A neutral Rh vacancy defect (11-fold site) in rhombohedral Ga$_4$Rh$_3$ (R$\bar{3}$m) (28-atom supercell) was studied in r2SCAN+SOC, where its density of states within about 0.4 eV of the Fermi level equals 0.378 states/eV per atom.
Within MACE-MPA-0 (machine-learned potential), tetragonal AgSr$_2$SbO$_6$ (I4/m) is found to have a volume of 14 Å³/atom.
Within DFT (PBEsol), monoclinic Ni$_4$Co$_3$Fe$_2$(001) (C2/m) (10.5 Å thin film) is found to have a net moment of 1.5 μB/atom.
Within TASK, an As dopant on a Sb site (site 2 of 3) in tetragonal AlIn$_5$Sb$_6$ (P$\bar{4}$m2) (substitution level 1/24) is found to have a calculated widest gap near the Fermi level of 0.631 eV and a calculated gap between filled and empty levels of 0.631 eV.
L12 InPt$_3$ was studied in LAK, where its density of states within about 0.4 eV of the Fermi level equals 0.691 states/eV per atom.
L12 Pt$_3$Cr (Pm$\bar{3}$m) was studied in HSEsol (remark: doubtful: the cells may be in different spin or electronic states, so their differences needn't come from the stated change), where its density of states within about 0.4 eV of the Fermi level equals 0.911 states/eV per atom and its spin polarisation near the Fermi level equals 42.29 %.
triclinic RuP$_3$(001) (P$\bar{1}$) (10.9 Å thin film) was studied in SOGGA (remark: doubtful: it includes the strain energy of another functional's geometry), where its surface energy equals 2.0 J/m2.
Within HSE12s, monoclinic Mo$_6$WNb$_3$(010) (P2$_1$/m) (6.7 Å thin film) is found to have a work function of 4.7 eV.
Within BEEF-vdW, a neutral Cu interstitial in CaCu2Zn2 (I4/mmm) (25-atom cell, from the pure elements) (remark: doubtful: it includes the strain energy of another functional's geometry) is found to have a defect formation energy of 1.4 eV.
cubic Ni$_2$FeO$_4$ (Fd$\bar{3}$m) was studied in hybrid DFT (HSE06) (remark: doubtful), where its largest spin moment on one atom equals 4.029 μB.
Within DFT-LDA, the (10-10) surface of TiPo (P63/mmc) (12.9 Å film) is found to have a density of states within about 0.2 eV of the Fermi level of 1.175 states/eV per atom.
PdNi4AlP (P4/mmm) was studied in rMS-RPBEl, where its density of states within about 0.4 eV of the Fermi level equals 0.288 states/eV per atom.
Within HSE03, the (110) surface of Ra2SrPtO6 (Fm-3m) (12.1 Å film) is found to have a density of states within about 0.2 eV of the Fermi level of 0.341 states/eV per atom.
monoclinic Mo$_5$Nb$_6$Ge (C2/m) was studied in DFT (r2SCAN), where its lattice constant a equals 7.903 Å, its lattice constant b equals 13.64 Å and its lattice constant c equals 4.538 Å.
Within MACE-MPA-0 (machine-learned potential), rhombohedral AlZnSrBa (R3m) (remark: doubtful: it relaxed to a cell whose proportions differ from the given one's by over 8%) is found to have a volume of 39 Å³/atom.
A Co dopant on a Fe site (site 2 of 2) in triclinic HFeO$_2$ (P1) (substitution level 1/16) was studied in rVV10, where its net spin moment of the cell equals 5 μB and its largest spin moment on one atom equals 3.575 μB.
Within HISS, monoclinic Hf$_8$CN$_7$ (P2/m) is found to have a density of states within about 0.4 eV of the Fermi level of 0.168 states/eV per atom.
A neutral Ca vacancy defect in orthorhombic CaBa$_5$ (Amm2) (36-atom supercell) was studied in DFT (PBEsol), where its density of states within about 0.4 eV of the Fermi level equals 1.633 states/eV per atom.
Li4La3SbO8 (I4mm) was studied in hybrid DFT (HSE06), where its hole mass (harmonic mean over directions) equals 0.192 m_e.
cubic Cd$_3$Zr(111) (Pm$\bar{3}$m) (15.0 Å thin film) was studied in TM, where its work function equals 3.9 eV.
Within hybrid DFT (HSE06), tetragonal Au$_2$RhSc (I4/mmm) (remark: doubtful: it includes the strain energy of another functional's geometry) is found to have an energy of formation of -0.7 eV/atom.
A Co dopant on a Cu site (12-fold site) in monoclinic Cu$_3$Ag$_5$ (C2/m) (substitution level 1/9) was studied in DFT (r2SCAN) (remark: doubtful), where its density of states within about 0.4 eV of the Fermi level equals 0.273 states/eV per atom and its spin polarisation near the Fermi level equals -6.74 %.
A Hg dopant on an In site (site 4 of 5) in monoclinic GaIn$_7$P$_6$Sb$_2$ (Cm) (substitution level 1/14) was studied in hybrid DFT (HSE06), where its calculated widest gap near the Fermi level equals 0.695 eV and its calculated gap between filled and empty levels equals 0.000 eV.
Hg substituting for Al (4-fold site) in Ca2Al2O5 (Ima2) (1 in 8) was studied in DFT-LDA (remark: doubtful: the moment doesn't fit the electron count, so bands are partly filled on this k-mesh), where its net spin moment of the cell equals 0.777 μB and its largest spin moment on one atom equals 0.091 μB.
Within PBEsol+SOC, the (100) surface of HfMn2P2 (I4/mmm) (3.8 Å film) (remark: doubtful: it includes the strain energy of another functional's geometry) is found to have a surface energy of 2.2 J/m2.
Within DFT (PBEsol), KScSeS (C2/m) is found to have a bulk modulus of 48 GPa.
Within MACE-MPA-0+D3(BJ) (machine-learned potential), trigonal Sn$_3$S$_4$Se$_2$ (P3m1) is found to have an elastic constant C44 of 9.78 GPa and a Poisson's ratio (Hill average) of 0.249.
Within DFT (PBEsol), a neutral Hf vacancy defect in trigonal Al$_3$CrHf$_3$Ge$_2$ (P31m) (27-site supercell, all Δμ = 0 relative to the elemental phases) is found to have a defect formation energy of 2.5 eV.
A Zn dopant on a Pt site in cubic Cu$_4$PtLa (F$\bar{4}$3m) (substitution level 1/4) was studied in DFT (r2SCAN), where its lattice constant a equals 7.171 Å, its mean distance from the doped site to its 16 nearest neighbours equals 3.003 Å and its change in volume per atom equals 0.500 %.
Within r2SCAN+SOC, a sheet of HfVS2Se2 (C2/m) (1 layer) is found to have a density of states within about 0.2 eV of the Fermi level of 0.315 states/eV per atom, a largest spin moment on one atom of 1.417 μB and a largest orbital moment on one atom, in size of 0.023 μB.
Within PBEsol+DMFT, trigonal Ga$_2$Rh$_2$Ge (P$\bar{3}$m1) is found to have a largest lasting moment of a d shell in the paramagnet of 0.063 μB, a largest instantaneous moment of a d shell of 1.168 μB and a mass enhancement of the quasiparticles of 1.063.
tetragonal Pt$_5$Ru(110) (P4/mmm) (3.9 Å thin film) was studied in DFT (PBEsol) (remark: doubtful), where its density of states within about 0.2 eV of the Fermi level equals 1.473 states/eV per atom.